Simulation summary

We ran r2SCAN on BaLa₂Th(BO₃)₄ [P1̄] and found that its average volume per atom is 13 Å^3/atom.
When Pd₃SnO₈ [P2₁/c] (temperature: 900, bands: hse06, doping: 19) is calculated with Boltzmann transport with scattering in proportion to the density of states (r2SCAN's bands fitted to HSE06's, with spin-orbit coupling), the thermopower at n = 10¹⁹ cm⁻³ and T = 900 K with a scattering rate proportional to the density of states is -572 μV/K and the p-type Seebeck coefficient S (10¹⁹ cm⁻³, 900 K, DOS-proportional scattering) is 626 μV/K.
We ran r2SCAN on YBiAl2O6 [R3] and found that its total magnetic moment per atom is 0.0 μB per atom.
We ran r2SCAN's bands fitted to HSE06's (with spin-orbit coupling) on WRe₂Te₄ [P1̄] (temperature: 600, bands: hse06, carriers: electrons, doping: 19) and found that its band-gap energy of the bands employed, from HSE06 with spin-orbit coupling (SOC) is 0.73 eV.
When spinel zinc rhodium oxide (temperature: 300) is calculated with r2SCAN, the max. principal κL (300 K, BTE, r2SCAN) is 52.62 W/(m K), the directionally averaged lattice thermal conductivity κl at 300 K for a monoisotopic composition (Peierls–Boltzmann equation, r2SCAN) is 54.85 W/(m K), the Γ_4ph/Γ_total of heat-carrying phonons at 300 K (r2SCAN, BTE) is 6.2 %, the phonon MFP at 50% of cumulative κL at 300 K from the Boltzmann transport equation with r2SCAN is 180.5 nm, the lattice thermal conductivity along the a axis at 300 K from the Boltzmann transport equation with r2SCAN is 52.62 W/(m K) and the BTE-calculated b-direction phonon thermal conductivity κph at 300 K in r2SCAN is 52.62 W/(m K).
We ran r2SCAN+rVV10 on GeSiH3 [P-3] and found that its calculated energy gap is 1.0 eV.
We ran PBEsol on C15 ZrV2 [Fd-3m] and found that its D_calc is 6.72 g/cm³, its energy relative to competing phases is 45 meV atom⁻¹ and its density of states at the Fermi energy is 1.74 per eV per atom. Experiment gives it a density of 6.4 g/cm³.
We ran r2SCAN on the (111̄) face of Ca₂MoRe₂O₁₂ [C2/c] and found that its ionization potential (IP) is 8.1 eV.
When Bi₈Ni₈O₂₃ [Pmc2₁] is calculated with r2SCAN+U, the highest magnetic moment on any atom is 1.67 μB, the magnetization is 0.00 T and the energy gain of the FM state over the most stable alternative spin configuration is -11 meV per magnetic atom.
We ran r2SCAN on LaIrTe [F4̄3m] and found that its total magnetic moment per atom is 0.0 μB per atom.
When LiGa₃SnP₄ [R3m] is calculated with r2SCAN+rVV10, the D_calc is 3.96 g/cm³, the energy relative to competing phases is 35 meV atom⁻¹ and the E_coh per atom is 3.60 eV/atom.
We ran r2SCAN on W₁₂Si₂₃Bi₄As [P4/nmm] and found that its D_calc is 10.01 g/cm³, its energy relative to competing phases is 23 meV atom⁻¹ and its density of states at the Fermi energy is 0.18 per eV per atom.
When MgPo (magnesium polonide) [R3̄m] is calculated with r2SCAN, the formation energy is -0.7 eV/atom.
We ran HSE06 with spin-orbit coupling on Bi₂PTe₃IBr₂ [P31m] and found that its proportion of conduction band edge spin polarization along one axis, HSE06 hybrid functional is 50 %, its spin splitting at the bottom of the conduction band with the HSE06 hybrid functional is 132 meV, its bandgap calculated using HSE06 with SOC is 0.46 eV, its uniaxial share of the spin texture around the valence band maximum, calculated with HSE06 is 50 %, its HSE06 spin splitting at the valence band maximum is 182 meV and its VBM k-linear spin-splitting strength (HSE06+SOC) is 2.08 eV Å.
When VO [P63/mmc] (temperature: 300) is calculated with r2SCAN+U, the relative weight of four-phonon processes in the scattering of heat-conducting phonons at 300 K (r2SCAN+U Boltzmann transport) is 8.4 % and the thermal-conductivity-weighted median phonon mean free path Λ50 at 300 K (Boltzmann transport, r2SCAN with Hubbard U) is 117.4 nm.
We ran r2SCAN on Pa₃Ru₂RhSn₃ [P6̄2m] and found that its formation energy is -0.6 eV/atom.
When LiSrPbReO₆ [R3] is calculated with r2SCAN, the D_calc is 7.81 g/cm³, the energy relative to competing phases is 16 meV atom⁻¹ and the E_coh per atom is 5.17 eV/atom.
When MoO₃ (molybdenum(VI) oxide) [R3c] (wavelength: 193) is calculated with HSE06 with independent particles, at long wavelengths, the static refractive index (HSE06, independent-particle approximation) is 2.28 and the long-wavelength birefringence in the independent-particle approximation with HSE06 bands is 0.292. In the lab, MoO3 (Pnma) shows a refractive index of 2.3.
We ran r2SCAN on Li₃Be₃As₂P [Cmcm] and found that its shear modulus μ is 40 GPa and its tensile modulus is 96 GPa.
When the (013) surface of CaAlSi [Pnma] is calculated with r2SCAN, the γ_surf is 0.7 J m-2.
We ran r2SCAN+rVV10 on YCuZn2Te4 [R3m] and found that its bulk elastic modulus is 54 GPa.
We ran r2SCAN on CuNi₆O₁₂ [Imm2] and found that its formation energy is -0.9 eV/atom.
When the (112̄3) face of IrBe [P6̄m2] is calculated with r2SCAN, the WF is 4.9 eV.
When Ca₃SiO [Pnma] is calculated with Boltzmann equation in r2SCAN, the Wigner coherence term as a fraction of the total lattice thermal conductivity at 300 K (r2SCAN, Boltzmann transport) is 14.94 %, the κL,max/κL,min (r2SCAN, 300 K) is 1.1, the lattice thermal conductivity along the least conductive direction at 300 K (r2SCAN) is 3.35 W/(m K), the mean fractional phonon linewidth ⟨Γ/ω⟩ at T = 300 K from r²SCAN is 2.6 % and the orientation-averaged phonon thermal conductivity at 300 K from r²SCAN Boltzmann transport calculations is 3.46 W/(m K).